At the LDA (VWN) level, Ni2PtMn3Sb3 in P3m1, no. 156 shows a net spin moment of 1.33 μB/atom.

At the r²SCAN+rVV10 level, TiWV2O8 in Pm, no. 6 (on the lattice of Hf2WTiO8) shows a net spin moment of 0.32 μB/atom.

According to PBE, CrVN2 in Pmm2, no. 25 (on the lattice of NbCrN2) has a net spin moment of 0.11 μB/atom.

At the PBEsol level, VTiO4 in Pmn2_1, no. 31 (+1.5% biaxial strain in the (001) plane, other dimensions held) shows a net spin moment of 0.17 μB/atom.

At the PBE level, RuBi2ScO6 in R3, no. 146 shows a net spin moment of 0.10 μB/atom.

According to PBE+U, Cr2In2O7 in R-3m, no. 166 has a net spin moment of 0.09 μB/atom.

At the PBEsol level, NiPtCo2 in C2/m, no. 12 (+2.4% biaxial strain in the (001) plane) shows a net spin moment of 1.10 μB/atom.

According to r²SCAN, Pb2IrMnY2 in P-4m2, no. 115 has a net spin moment of 0.69 μB/atom.

According to r²SCAN, VMnP2 in P-3m1, no. 164 has a net spin moment of 0.49 μB/atom.

According to LAK, NbCrN2 in R-3m, no. 166 has a net spin moment of 0.45 μB/atom.

According to optB88-vdW+U, Rb2MnF6 (rubidium hexafluoromanganate(IV)) in Fm-3m, no. 225 (-0.8% biaxial strain in the (111) plane) has a net spin moment of 0.33 μB/atom.

According to r²SCAN, Ni7Fe3Mn2 in Fmmm, no. 69 (+1% biaxial strain in the (001) plane, other dimensions held) has a net spin moment of 1.72 μB/atom.

At the PBEsol level, Sr2NiMoO6 (strontium nickel molybdate) in Fm-3m, no. 225 (+3% shear strain between [001] and [110]) (remark: doubtful) shows a net spin moment of 0.20 μB/atom.

At the r²SCAN level, VZrHf2O8 in Cmmm, no. 65 shows a net spin moment of 0.08 μB/atom.

At the PBEsol level, Ni5CoO6 in P-3m1, no. 164 shows a net spin moment of 0.08 μB/atom.

According to SCAN, ReWS2Se2 in P-6m2, no. 187 (at 6 GPa) has a net spin moment of 0.11 μB/atom.

At the PBE level, NbVC2 in P-6m2, no. 187 shows a net spin moment of 0.17 μB/atom.

At the LAK level, Ni2PtFe in Pmm2, no. 25 (+1.5% uniaxial strain along [100], other dimensions held) shows a net spin moment of 1.34 μB/atom.

According to LDA, TiFe5Co6 in P2/m (+1.5% shear strain between [001] and [010]) has a net spin moment of 1.75 μB/atom.

At the LDA level, MnCo2Au in Pmm2 shows a net spin moment of 1.72 μB/atom.

At the r²SCAN level, TaV3O8 in Amm2 (+1% uniaxial strain along [010], other dimensions held) shows a net spin moment of 0.33 μB/atom.

At the revPBE level, NiPdFe2B2 in Fmm2, no. 42 shows a net spin moment of 0.74 μB/atom.

Experimentally, GaNi3 (Pm-3m) has a saturation moment per atom of 0.029 μB (doped with 0.1 at.% Fe; printed per Fe atom, magnetization). At the PW91 level, γ′-GaNi3 shows a net spin moment of 0.20 μB/atom.

According to LDA, NiMnCl2I2 in Cm, no. 8 (+1.6% uniaxial strain along [001]) has a net spin moment of 1.13 μB/atom.

According to PBEsol, AlCo6InN2 in P4/mmm has a net spin moment of 0.43 μB/atom.

According to PBEsol, Ni2FeMn in P4/mmm, no. 123 (-3% biaxial strain in the (001) plane, other dimensions held) has a net spin moment of 0.00 μB/atom.

At the PBEsol level, VMg4N4 in P-43m, no. 215 (+2.4% biaxial strain in the (110) plane, other dimensions held) shows a net spin moment of 0.11 μB/atom.

At the r²SCAN level, Sr4CoWO8 in Cmmm shows a net spin moment of 0.21 μB/atom.

At the PBEsol level, CoFeB2 in I-4m2, no. 119 shows a net spin moment of 0.40 μB/atom.

At the r²SCAN level, VNbTiHfN4 in P2/m, no. 10 (remark: doubtful) shows a net spin moment of 0.14 μB/atom.

In experiments on unstrained PdCo (Fm-3m), the saturation moment per atom is 1.16 μB (extrapolated to 0 K and infinite field, magnetic induction). According to PBE, PdCo in P-6m2, no. 187 (+0.75% uniaxial strain along [0001]) has a net spin moment of 1.14 μB/atom.

At the PBEsol level, Cu3Sr2O4Cl2 in I4/mmm, no. 139 shows a net spin moment of 0.08 μB/atom.